Calculated properties

According to AM05, fluorite-type CoSi2 (111) (12.3 Å thick layer) (remark: doubtful: it includes the strain energy of another functional's geometry) has a surface energy per unit area of 1.79 J m⁻².
According to HSE06@PBE, a sheet of tetragonal BiLaOS2 (1 layer thick) has a conduction band minimum below the vacuum level of 4.13 eV.